Calculated properties

Calculations on a (11-1) slab of K2Si2S5 in C2/c with r2SCAN+rVV10 yield a surface formation energy of 0.3 J m-2.
Calculations on a (211) slab of Sn4Ni3Th3 in I-43d (non-spin-polarized) with DFT (r2SCAN) yield a surface formation energy of 1.3 J m-2.
With DFT (r2SCAN), we obtain for the (100) surface of FeCoSi in C2/m a surface formation energy of 1.8 J m-2.
Calculations on a (110) slab of zinc diarsenide in P2_1/c with DFT (r2SCAN) yield a surface formation energy of 0.5 J m-2.